First-principles data

| compound | symmetry | case | method | remark | result |
|---|---|---|---|---|---|
| AlB2-type YB2 | - | - | GGA-PBEsol | - | wavenumber of the lowest-lying optical phonon at the Brillouin zone centre (negative if imaginary) 356.9 cm⁻¹ |
| Sc4PdNi2Cu | R-3m | - | PET-OMAD-S (machine-learned potential) | - | wavenumber of the lowest-lying optical phonon at the Brillouin zone centre (negative if imaginary) 79.55 cm⁻¹ |
| MgRh2NiC | P4/mmm | (110) biaxial strain, ε∥ = -2.4%, ε⊥ = 0 | HISS | - | wavenumber of the lowest-lying optical phonon at the Brillouin zone centre (negative if imaginary) 126.7 cm⁻¹ |
| Ca2In2S5 | P-3m1 | biaxial ε∥ = -1.6%, (0001) plane | rVV10 | - | wavenumber of the lowest-lying optical phonon at the Brillouin zone centre (negative if imaginary) 27.91 cm⁻¹ |
| Ga2Te5 | I4/m | +1.2% shear strain between [001] and [110] | r²SCAN | - | wavenumber of the lowest-lying optical phonon at the Brillouin zone centre (negative if imaginary) 65.82 cm⁻¹; average high-frequency dielectric constant 12.08; polarization-averaged long-wavelength refractive index 3.476 |
| β-InSe | P63/mmc | +2% uniaxial strain along [1-100] | PET-OMat-S+D3(BJ) (machine-learned potential) | - | wavenumber of the lowest-lying optical phonon at the Brillouin zone centre (negative if imaginary) 16.58 cm⁻¹ |
| delta′-NbN | P6_3/mmc | biaxial ε∥ = +0.5%, (11-20) plane | r²SCAN | - | wavenumber of the lowest-lying optical phonon at the Brillouin zone centre (negative if imaginary) 171.2 cm⁻¹ |
| 4H-Ag | P6_3/mmc | (0001) biaxial strain, ε∥ = +2%, ε⊥ = 0 | GGA-PBEsol | - | wavenumber of the lowest-lying optical phonon at the Brillouin zone centre (negative if imaginary) 51.91 cm⁻¹ |
| Sr2ZnO2Br2 | C2/m | at the lattice parameters of Sr2ZnO2I2 | GGA-PBEsol | - | wavenumber of the lowest-lying optical phonon at the Brillouin zone centre (negative if imaginary) 20.73 cm⁻¹; average high-frequency dielectric constant 3.651; polarization-averaged long-wavelength refractive index 1.911 |
| CrAu5 | P2/m | - | r²SCAN | not the ground state | wavenumber of the lowest-lying optical phonon at the Brillouin zone centre (negative if imaginary) 60.58 cm⁻¹ |
| Y6C3Se2S | C2/m | under 1.5 GPa | MACE-MPA-0 (machine-learned potential) | - | wavenumber of the lowest-lying optical phonon at the Brillouin zone centre (negative if imaginary) 114.7 cm⁻¹ |
| Hf2GeS4Se2 | Cm | -1.5% uniaxial strain along [010] | r2SCAN+D3(BJ) | - | wavenumber of the lowest-lying optical phonon at the Brillouin zone centre (negative if imaginary) 57.55 cm⁻¹ |
| MgAgCl3 | P-31m | - | r²SCAN | - | wavenumber of the lowest-lying optical phonon at the Brillouin zone centre (negative if imaginary) 20.84 cm⁻¹; average high-frequency dielectric constant 3.216; polarization-averaged long-wavelength refractive index 1.793; optical birefringence (extraordinary minus ordinary) -0.065 |
| Sr4MgSe5 | R-3m | - | PET-OMAD-S (machine-learned potential) | - | wavenumber of the lowest-lying optical phonon at the Brillouin zone centre (negative if imaginary) 47.07 cm⁻¹; κl,avg (300 K) 3.462 W m⁻¹ K⁻¹; lattice thermal conductivity perpendicular to the c axis at room temperature 3.184 W m⁻¹ K⁻¹; lattice thermal conductivity parallel to c (300 K) 4.016 W m⁻¹ K⁻¹; direction-averaged lattice contribution to the thermal conductivity at room temperature with every element isotopically pure 3.520 W m⁻¹ K⁻¹ |
| CdPb4Te5 | I4/mmm | - | PET-OMat-S (machine-learned potential) | - | wavenumber of the lowest-lying optical phonon at the Brillouin zone centre (negative if imaginary) -49.37 cm⁻¹ |
| In2GaAl2Sb5 | I-4m2 | - | r²SCAN | - | wavenumber of the lowest-lying optical phonon at the Brillouin zone centre (negative if imaginary) 38.86 cm⁻¹ |
| Ga2Si4O11 | P-1 | - | rVV10 | - | wavenumber of the lowest-lying optical phonon at the Brillouin zone centre (negative if imaginary) -162.5 cm⁻¹ |
| CoNi3Ag2 | P2/m | - | MACE-MPA-0 (machine-learned potential) | - | wavenumber of the lowest-lying optical phonon at the Brillouin zone centre (negative if imaginary) 69.78 cm⁻¹ |
| RhSn2 | I4/mcm | biaxial ε∥ = -1%, (001) plane | HSE | - | wavenumber of the lowest-lying optical phonon at the Brillouin zone centre (negative if imaginary) 101.3 cm⁻¹ |
| 1T-PdSe2 | P-3m1 | under 10 GPa | HSE | - | wavenumber of the lowest-lying optical phonon at the Brillouin zone centre (negative if imaginary) 132.8 cm⁻¹ |
| Lu7InO12 | Pm | - | SevenNet-0 (machine-learned potential) | - | wavenumber of the lowest-lying optical phonon at the Brillouin zone centre (negative if imaginary) -66.09 cm⁻¹ |
| Os6AlSi | P4/mmm | - | PET-OMat-S (machine-learned potential) | - | wavenumber of the lowest-lying optical phonon at the Brillouin zone centre (negative if imaginary) -76.83 cm⁻¹ |
| AgHg2InSe4 | I-42m | biaxial ε∥ = -1%, (001) plane | r²SCAN | - | wavenumber of the lowest-lying optical phonon at the Brillouin zone centre (negative if imaginary) 19.30 cm⁻¹ |
| MgBi4O8 | P-1 | - | PET-OMAD-S+D3(BJ) (machine-learned potential) | - | wavenumber of the lowest-lying optical phonon at the Brillouin zone centre (negative if imaginary) 51.90 cm⁻¹ |